glassy Si0.4Y0.32Al0.28O1.389N0.208 / r²SCAN+rVV10 (remark: a learned potential made the glass) / density ρ: 3.62 g/cm3
amorphous In61Ga29Sn10 oxide / r²SCAN+rVV10 (remark: a learned potential made the glass) / density ρ: 6.41 g/cm3
glassy (SiO2)0.83(Al2O3)0.135(Y2O3)0.035 / r²SCAN+rVV10 (remark: a learned potential made the glass) / density ρ: 2.499 g/cm3 / modulus of elasticity in tension: 73.141 GPa / average cation coordination number: 4.163 / avg. bond length: 1.716 Å / formation energy per atom: -3.046 eV/atom
amorphous Ge37Te56Se7 / r²SCAN+rVV10 (remark: a learned potential made the glass) / density ρ: 5.33 g/cm3